Calculated properties

According to r2SCAN+rVV10, C<sub>2</sub>H<sub>4</sub>O (No. 14) has a bulk modulus B of 12 GPa. At the r2SCAN+U shifted to the HSE06 gap level, ScCoCa<sub>3</sub>O<sub>6</sub> (No. 167) shows a n<sub>⊥c</sub> (λ = 589 nm) of 2.01 and a refractive index for 589 nm light polarised parallel to the c-axis of 2.13.